Calculated properties

r2SCAN+rVV10 gives trigonal CaY4Si3O13 (P-3) a net magnetization of 0.00 Bohr magnetons per atom.